r2SCAN+D3(BJ) predicts that tetragonal YSc₂InN₄ (space group I4/mmm, No. 139) (remark: doubtful) has a hole mass (harmonic mean over directions) of 0.535 m_e.

DFT (r2SCAN) gives rhombohedral CrTiCN (space group R3m, No. 160) a calculated band gap of 0.0 eV.

PET-MAD-S 1.6 (machine-learned potential) predicts that monoclinic Zn₁₀SSe₈Te (space group Cm, No. 8) has a formation energy of -0.8 eV per atom.

HSE06@PBE gives orthorhombic BaPbZr₂O₆ (space group Pmm2, No. 25) a calculated smallest direct gap of 4.881 eV.

DFT-PBE predicts that trigonal TaMoS₂Se₂ (space group P3m1, No. 156) has a density of states within about 0.4 eV of the Fermi level of 0.339 states/eV per atom.

DFT-PBEsol predicts that triclinic Cd₄S₂TeSe (space group P1, No. 1) has a volume of 28 Å³ per atom.

DFT-PBEsol gives cubic Rb₂AgMnF₆ (space group Fm-3m, No. 225) (+1.6% uniaxial strain parallel to [111]) a lattice constant a of 8.588 Å, a density of 4.697 g/cm³, a mean distance to the nearest neighbour of 2.198 Å, a shortest distance from Rb to its first shell of neighbours of 3.021 Å, a longest distance from Rb to its first shell of neighbours of 3.082 Å and a mean transverse strain of -0.591 %.

DFT-PBE gives ReO3-type WO₃ (+1% (001) biaxial strain, out-of-plane dimension fixed) (remark: without LO-TO splitting) a highest zone-center phonon of 561 cm⁻¹.